First-principles data

Compound	Symmetry	Functional	Remark	Conduction-band effective mass [m₀]
TeAsI	P3m1	r2SCAN+D3(BJ)	doubtful: two programs disagree under rev-vdW-DF2	0.87